crystal	system	theory	remark	percent change in the distance between cation planes 9 and 10 with respect to the bulk (counting from the positively polarized surface) [%]	percent change in the distance between cation planes 10 and 11 with respect to the bulk (counting from the positively polarized surface) [%]	percent change in the distance between cation planes 11 and 12 with respect to the bulk (counting from the positively polarized surface) [%]
a free-standing (001) film of 12 cation layers cut from polar orthorhombic (Pca21) ZrO2	polar axis c, 1×2 cell, with 1 × (O²⁻ added on the positive face and O²⁻ taken off on the negative face) per 53 Å² cell	r2SCAN+rVV10	not checked against measurements	0.0	0.5	7.1